Calculated properties

- K2Mg2Si2O7 [P-31m], (10-10) surface, 8.8 Å film: hybrid DFT (HSE06) average nearest-neighbour interatomic distance 1.842 Å, height difference between the highest and lowest nuclei in the film 8.232 Å, minimum distance between any two atoms 1.620 Å
- copper tin gallium oxide (CuSn₂GaO₄) [C2/m, no. 12], (100) face, 16.9 Å thick layer: DFT (PBEsol) specific surface energy 0.3 J m-2
- Y₂Au₂In intermetallic [P4/mbm, no. 127], neutral Au monovacancy, vs. pure elements, 30 atoms/cell: DFT (PBEsol) ΔE_f 1.8 eV
- NiCu₃ intermetallic [P4/mmm, no. 123], (110) face, 5.3 Å thick layer: DFT-LDA electron work function 5.1 eV
- Zr₆AuSn₂ intermetallic [P31m, no. 157], neutral Sn-on-Zr antisite defect (4-fold site), vs. pure elements, 27 atoms/cell: r²SCAN+SOC (remark: doubtful: it includes the strain energy of another functional's geometry) ΔE_f 0.3 eV
- zirconium aluminum gallium phosphide (Zr₆AlGaP) [P6̄, no. 174]: DFT (r2SCAN) bulk modulus B_0 122 GPa
- tungsten molybdenum vanadium telluride (WMo₂VTe₈) [P1, no. 1]: PBEsol+DMFT long-time d-shell moment in the paramagnet (maximum over sites) 0.584 Bohr magnetons, max. d-shell μ_inst 1.970 Bohr magnetons
- Li2BaGeO4 [I-42m], (100) surface, 5.4 Å film: DFT (r2SCAN) IP 5.7 eV
- Bi₂Ga₃SbSe₆Te₃ [P31m, no. 157]: DFT-LDA calculated energy band gap 0.0 eV
- strontium magnesium aluminum silicide (SrMgAl₃Si) [P3m1, no. 156]: hybrid DFT (HSE06) (remark: doubtful: it includes the strain energy of another functional's geometry) formation energy referenced to the P6/mmm phases of SrMgSi₄ and SrMgAl₄ -52.19 meV per atom
- tantalum nickel silicide (TaNiSi) [R3̄m, no. 166], (112̄0) face, 3.9 Å thick layer: MS-B86bl N(E) within ~0.2 eV of E_F 0.943 states/eV per atom
- magnesium telluride (MgTe) [R3̄m, no. 166], sheet, N = 2 layers: DFT-LDA EA 3.5 eV
- Ag2CO3 [P21/m], As substituting for C, 25% As: AM05 calculated HOMO-LUMO gap 0.000 eV
- LaAg2Zn2, (100) film, about 8 Å thick (on the ordered crystal's own axes): SOGGA electron work function 3.6 eV
- Sc₅ZrRu₆ intermetallic [C2/m, no. 12], Ti incorporated on the Sc sublattice (site 3 of 3), site fraction 1/10: SOGGA (remark: doubtful: it includes the strain energy of another functional's geometry) energy of substitution -0.5 eV
- MoTaS₃Te [P2/m, no. 10], In incorporated on the Mo sublattice, site fraction 1/4: vdW-DF N(E) within ~0.4 eV of E_F 0.473 states/eV per atom